Calculated properties

Within rev-vdW-DF2, Ru(PF3)2* on mixed Ru/Si-terminated RuSi(110) (CsCl structure) is found to have a shortest Ru–Si bond length between adsorbate and surface of 2.31 Å, a minimum Ru-Ru bond length between adsorbate and surface of 2.79 Å, a d_Ru–P of the adsorbed species of 2.23 Å and a largest F-P bond length inside the adsorbate of 1.59 Å.